When BaCoIn₃ (Pm-3m, #221) (fixed BaRuIn₃ cell) is calculated with r2SCAN (remark: doubtful), the magnetization M is 0.37 μB/atom. We ran r2SCAN+SOC on Ta₂CrCo (Fm-3m, #225) and found that its magnetization M is 0.28 μB/atom. When FeNiCu2 (P4mm) is calculated with HSE06, the magnetization M is 0.96 μB/atom. When Rh₂FeAl (P4/mmm, #123) is calculated with PBEsol, the magnetization M is 1.03 μB/atom. When FeCoNi₂ (P4/mmm, #123) ((001) plane strained biaxially by -1%) is calculated with LDA, the magnetization M is 1.28 μB/atom. When K₂CrOCl₅ (Cm, #8) is calculated with mTASK, the magnetization M is 0.11 μB/atom. When Hf3VP4 (P3m1) is calculated with LDA, the magnetization M is 0.00 μB/atom. When YBaCuFeO₅ (P4mm, #99) (uniaxially strained by +1% along [001]) is calculated with r2SCAN (remark: not the ground state), the magnetization M is 0.54 μB/atom. When ε-Co₃N ((11-20) plane strained biaxially by -2.25%) is calculated with HISS (remark: doubtful: the cell isn't fully relaxed), the magnetization M is 1.50 μB/atom. When RhCo₅ (P4/mmm, #123) is calculated with TM, the magnetization M is 1.59 μB/atom. We ran vdW-DF-cx+U on CaEuSn₄ (P2/m, #10) and found that its magnetization M is 1.17 μB/atom. We ran r2SCAN on VMnIrNi (Pmmm) (+1% uniaxial strain along [100]) (remark: doubtful) and found that its magnetization M is 0.61 μB/atom.